* 4H-SiC, silicon antisite on the carbon site next to the hydrogen interstitial, 4H polytype, C(h) site, q = 0, S = 1/2, symmetry ~Cs: PBEsol on HSE06 geometries (remark: this charge is never the stable one) total net spin on carbon atoms 0.25 electrons, total net spin on hydrogen atoms 0.23 electrons, total net spin on silicon atoms 0.52 electrons
* alpha-quartz SiO2 [P3221], C on O's site next to interstitial Cu, charge 0, spin 1/2, about C1 symmetry: HSE total net spin on carbon atoms 0.71 electrons, total net spin on copper atoms 0.12 electrons, total net spin on oxygen atoms 0.10 electrons, total net spin on silicon atoms 0.06 electrons